First-principles data

Task: estimate the HSE06 result for Fe_{W} in Zr2W2C3 (R-3m) (1 in 8).
Answer: substitution energy 1.2 eV

Q: What does r2SCAN+SOC give for Sb_{Bi} in La4GeBiTe2 (P2/m) (1 in 4) (remark: doubtful: it includes the strain energy of another functional's geometry)?
A: The substitution energy is -0.6 eV.

Task: estimate the r2SCAN+D3(BJ)-ATM result for Ba_{K} in Cs2KRhF6 (Fm-3m) (1 in 4).
Answer: substitution energy -1.1 eV

Q: What does r2SCAN+SOC give for Ag_{Pt} in Mg4IrPtAl2 (P-6m2) (1 in 4) (remark: doubtful)?
A: The substitution energy is 2.4 eV.

Task: estimate the HSE06 result for Au_{Ir} in Y2IrSi (C2) (1 in 7).
Answer: substitution energy 0.5 eV

Task: estimate the LDA result for Sn substituting for Ga in Ga2S2Se (I41md) (1 in 12) (remark: doubtful: it includes the strain energy of another functional's geometry).
Answer: substitution energy 1.9 eV

Task: estimate the PBEsol result for Pd_{Ta} in rock-salt TaC (1 in 16) (remark: doubtful).
Answer: substitution energy 5.1 eV

Task: estimate the LDA result for Ag_{Pd} in ScPdP (P31m) (1 in 9) (remark: doubtful: it includes the strain energy of another functional's geometry).
Answer: substitution energy 1.4 eV